First-principles data

MnAg₃Sn₄ (P3̄m1, #164)
functional: DFT-r2SCAN
modulus of rigidity: 17 GPa
Young modulus: 47 GPa

B20 RuSi
functional: DFT-r2SCAN
modulus of rigidity: 114 GPa
Young modulus: 292 GPa

NaSc2Zr2C3Cl2 (R-3m)
functional: r²SCAN+rVV10
modulus of rigidity: 80 GPa
Young modulus: 194 GPa

KLa₄AlTiTa₄O₂₀ (P1̄, #2)
functional: DFT-r2SCAN
modulus of rigidity: 29 GPa
Young modulus: 70 GPa

Cs₈LaIr₇O₂₄ (R3̄m, #166)
functional: DFT-r2SCAN
modulus of rigidity: 22 GPa
Young modulus: 59 GPa

fergusonite LuNbO4 (C2/c)
functional: DFT-r2SCAN
modulus of rigidity: 65 GPa
Young modulus: 172 GPa

La₈CoNi₃ (Pm, #6)
functional: r²SCAN+rVV10
modulus of rigidity: 13 GPa
Young modulus: 35 GPa

Sr5Bi3O12 (P-1)
functional: DFT-r2SCAN
modulus of rigidity: 54 GPa
Young modulus: 140 GPa

Co2GeSi (P21)
functional: DFT-r2SCAN
modulus of rigidity: 106 GPa
Young modulus: 273 GPa

rock-salt RbBr (Fm-3m)
functional: r²SCAN+rVV10
modulus of rigidity: 7 GPa
Young modulus: 19 GPa
measured: shear modulus 6.46 GPa (rock salt, single crystal, 295 K, Hill average of single-crystal constants, ultrasonic pulse), Young's modulus 16.71 GPa (NaCl structure, polycrystal, 298 K, Voigt-Reuss-Hill average of single-crystal constants, from single-crystal elastic constants)

LiCdAlF6 (P-6c2)
functional: r²SCAN+rVV10
modulus of rigidity: 38 GPa
Young modulus: 99 GPa

Sr₃SnO₄(O₂) (P2₁/c, #14)
functional: DFT-r2SCAN
modulus of rigidity: 47 GPa
Young modulus: 123 GPa

CuMgPS₄ (I4̄, #82)
functional: DFT-r2SCAN
modulus of rigidity: 19 GPa
Young modulus: 50 GPa

ReSb₅O₁₂(SO₄)₄ (P1̄, #2)
functional: DFT-r2SCAN
modulus of rigidity: 38 GPa
Young modulus: 82 GPa

Mg3Nb6O11 (P-3m1)
functional: DFT-r2SCAN
modulus of rigidity: 95 GPa
Young modulus: 246 GPa

tetragonal AgO
functional: DFT-r2SCAN
modulus of rigidity: 23 GPa
Young modulus: 63 GPa

Ag₃Au₅In (C2/m, #12)
functional: DFT-r2SCAN
modulus of rigidity: 23 GPa
Young modulus: 66 GPa

Ru₄GaAl₄Ge (Pmm2, #25)
functional: DFT-r2SCAN
modulus of rigidity: 110 GPa
Young modulus: 279 GPa

Li4Mn9O20 (P-1)
functional: r²SCAN+U
modulus of rigidity: 52 GPa
Young modulus: 129 GPa

Mg₂Co₂NiSi (Cmcm, #63)
functional: DFT-PBEsol
modulus of rigidity: 76 GPa
Young modulus: 194 GPa

K₃Zr₈O₈N₄ (P3̄m1, #164)
functional: DFT-r2SCAN
modulus of rigidity: 70 GPa
Young modulus: 176 GPa

Na₃Nb₂O₄ (P3̄m1, #164)
functional: r²SCAN+rVV10
modulus of rigidity: 42 GPa
Young modulus: 112 GPa

HfGaAl₂ (I4/mmm, #139)
functional: DFT-r2SCAN
modulus of rigidity: 89 GPa
Young modulus: 213 GPa

Zn₂₉In₂O₃₂ (Amm2, #38)
functional: DFT-r2SCAN
modulus of rigidity: 42 GPa
Young modulus: 115 GPa

Na₁₃Nb₄O₁₇ (P1̄, #2)
functional: DFT-r2SCAN
modulus of rigidity: 49 GPa
Young modulus: 121 GPa

CdAlBS₄ (I4̄, #82)
functional: r²SCAN+rVV10
modulus of rigidity: 26 GPa
Young modulus: 69 GPa

Ag₂₄BeSi₇O₃₂ (R3, #146)
functional: DFT-r2SCAN
modulus of rigidity: 24 GPa
Young modulus: 68 GPa

Cu₃Sb (P6₃/mmc, #194)
functional: DFT-r2SCAN
modulus of rigidity: 17 GPa
Young modulus: 50 GPa

Cu2AlTe3 (Imm2)
functional: DFT-r2SCAN
modulus of rigidity: 20 GPa
Young modulus: 53 GPa

PbO₂ (P6₃mc, #186)
functional: r²SCAN+rVV10
modulus of rigidity: 32 GPa
Young modulus: 84 GPa

In₂Al₄O₉ (P3̄c1, #165)
functional: DFT-r2SCAN
modulus of rigidity: 109 GPa
Young modulus: 282 GPa

Ba₄P₂S (I4̄2d, #122)
functional: DFT-r2SCAN
modulus of rigidity: 20 GPa
Young modulus: 49 GPa